cubic PbTiO3 (#221), initialized in Pm-3m symmetry / SCAN / total-energy difference E − E_P4mm 28.62 meV atom⁻¹
BaTiO3 (barium titanium oxide) (#38) / rSCAN / total-energy difference E − E_P4mm -0.46 meV atom⁻¹